First-principles data

Calculations on Cu/1H-WS₂ free-standing monolayer with one S2 double vacancy, both S atoms of a column removed (one Cu atom) with RPBE on r²SCAN+rVV10 geometries (remark: not checked against measurements) yield an energy barrier for passing through the monolayer from the landing site of 3.93 eV.
With PBEsol on r²SCAN geometries, we obtain for the ISF lying in the (111) plane of GaSb (gallium antimonide) (space group F4̄3m) (in a short simulation cell) (remark: the same calculation in r2SCAN missed its lab check on alloys) a fault energy per unit area of 44.7 mJ/m².